Simulation summary

| Crystal | Space group | Case | Functional | Shortest V–N bond length at peak stress among bonds present in the unstrained crystal [Å] | Maximum V–N bond length at peak stress (bonds as defined in the unstrained crystal) [Å] | Shortest Ti–N bond length at peak stress among bonds present in the unstrained crystal [Å] | Maximum Ti–N bond length at peak stress (bonds as defined in the unstrained crystal) [Å] |
|---|---|---|---|---|---|---|---|
| TiN | Fm-3m | ordered alloy with V on 1 of 8 Ti sites, neutral Ti7VN8 cell of symmetry Fm-3m, in tension along [100], other stresses relaxed | DFT (r2SCAN) | 2.08 | 2.46 | 2.06 | 2.43 |